First-principles data

formula  space group  functional  magnetization M [μ_B/atom]
BaCu₂P₄  #70  r2SCAN  0.0
YBiO4  C2/c  r2SCAN+rVV10  0.0
NaCuO₂  #58  r2SCAN+U  0.0
PtMoO4  I-4  r2SCANh  0.0
Mn2GeTe  Ima2  r2SCAN  0.0
Ti₃S₇  #147  r2SCAN+rVV10  0.0
SiSe  #63  vdW-DF-cx  0.0
Be₃B₇N₇Te₃  #1  r2SCAN  0.0
Nb₂CSeS  #150  r2SCAN+rVV10  0.0
Mg3GaN  Pm-3m  r2SCAN+rVV10  0.0
KSbO₃  #227  r2SCAN  0.0
SnNb₂O₄  #51  r2SCAN  0.0
Cs₂Sc₄S₅  #2  r2SCAN+rVV10  0.0
SO₃  #167  r2SCAN+rVV10  0.0
Co₃Pd  #194  r2SCAN  1.5
ScZrW3C5  P3m1  r2SCAN  0.0